First-principles data

Q: What does DFT (PBEsol) give for orthorhombic Sn₄Cu (space group Ccce, no. 68)?
A: The density of states within about 0.2 eV of the Fermi level is 0.431 states/eV per atom.